DFT results

Ga6P2As3Sb (Pmm2, No. 25), neutral interstitial P (P_i), 24 atoms per supercell, pure elements as reference / DFT-PBEsol / defect formation energy: 2.52 eV
IrCu2Al3 (P4/mmm, No. 123), neutral Ir on the Cu site (Ir_Cu), 24 atoms per supercell, pure elements as reference / hybrid DFT (HSE06) (remark: doubtful: it includes the strain energy of another functional's geometry) / defect formation energy: -2.39 eV
RuCo3Ge3Si (R3, No. 146), neutral Si on the Ru site (Si_Ru), cell size N_atoms = 32 / DFT (r2SCAN) / average outward displacement of the defect's nearest neighbors: -0.046 Å / largest displacement of a host atom: 0.322 Å
CaCoPdGe2 (I-4m2, No. 119), (100) surface plane, 6.1 Å thick film / hybrid DFT (HSE06) / density of states within about 0.2 eV of the Fermi energy: 0.386 states/eV per atom / spin polarisation near the Fermi level: -2.80 %
KI2 (C2/m) / DFT (r2SCAN) / E_f: -1.27 eV atom⁻¹
Pd2AgCuIn (R3m) / N12 / calculated VBM–CBM gap: 0.00 eV
Co2NiAl3 (P3m1, No. 156), (11-20) surface plane, 6.7 Å thick film / hybrid DFT (HSE06) / magnetization M: 0.62 Bohr magnetons per atom
InAlS2 (C2, No. 5), (100) surface plane, 15.0 Å thick film / optB88-vdW / VBM depth below vacuum: 4.82 eV
CuCoS2 (R-3m, No. 166) / BEEF-vdW / calculated VBM–CBM gap: 0.30 eV
Y5S6 (C2/m, No. 12), (010) surface plane, 11.5 Å thick film / hybrid DFT (HSE06) (remark: doubtful: it includes the strain energy of another functional's geometry) / surface energy: 1.46 J/m²
SrTiPt2Al (I-4m2, No. 119) / hybrid DFT (HSE06) / density of states within about 0.4 eV of the Fermi energy: 0.698 states/eV per atom
Ge2O3, neutral vacancy on the Ge sublattice (V_Ge) (3-fold site) in a sheet, cell size N_atoms = 30 / hybrid DFT (HSE06) / VBM depth below vacuum: 6.90 eV
Fe6ZrGe4 (R-3m) / r²SCAN+rVV10 (remark: not the ground state) / density of states within about 0.4 eV of the Fermi energy: 0.476 states/eV per atom / spin polarisation near the Fermi level: -35.72 % / maximum spin magnetic moment on a single atom: 2.783 Bohr magnetons
Ru3CuAl4 (P4/mmm, No. 123), neutral vacancy on the Ru sublattice (V_Ru) (site 1 of 3), cell size N_atoms = 32 / hybrid DFT (HSE06) / density of states within about 0.4 eV of the Fermi energy: 0.285 states/eV per atom
Ti3W (Cmcm, No. 63), (001) surface plane, 8.8 Å thick film / r²SCAN+SOC / surface energy: 2.11 J/m²
Pb3TeO4I2 (C2, No. 5) / DFT (LDA) / calculated maximum gap around the Fermi energy: 1.615 eV / calculated occupied-unoccupied gap: 1.615 eV